{"compound": "pristine Cu(111)", "system": "surface Cu atom (bonded to 9 Cu, and to Cl of the adsorbate; level with the adsorbate-free surface's top heavy atom; one of 2 alike) beside intact adsorbed SiCl3, surface coverage 1.14 nm⁻²", "method": "PBEsol ΔSCF on r2SCAN+rVV10 geometries", "remark": "its lab check passed, but had no case like this", "EB(Cu 2p3/2) (EF = 0, calibrated to one experimental line) [eV]": 932.60, "Cu 2p3/2 core-level shift with respect to the substrate line [eV]": -0.21}
{"compound": "clean (111)-oriented Cu₂O surface", "system": "surface Cu atom (bonded to O, and to Br of the adsorbate; 0.6 Å below the adsorbate-free surface's top heavy atom) beside reacted HBr (split into Br (on Cu) and H (on O)), surface coverage 0.81 nm⁻²", "method": "HSE06 ΔSCF on r2SCAN+rVV10 geometries", "remark": "its lab check passed, but had no case like this; another termination may be more stable; the surface is metastable, as it has a lower form; includes a rearrangement of the slab; its calibration, in a metal, may not carry over; other products may be lower; less sure for a transition metal in a compound", "EB(Cu 2p3/2) (adsorbate-free surface E_vac = 0, calibrated to one experimental line) [eV]": 937.66}